Calculated properties

slab model of the tetragonal HfO2 (100) surface (P42/nmc, free-standing, 10 cation layers), Miller indices referred to a 3.6 × 3.6 × 5.2 Å cell, clean surface
functional: one-shot HSE06 on r2SCAN+rVV10 orbitals and geometries
remark: not checked against measurements; it may have no barrier to the lower form; only metastable
surface energy (mean of both faces): 1.58 J/m²
energy relative to the bulk monoclinic (P21/c) phase: 519.2 meV per cation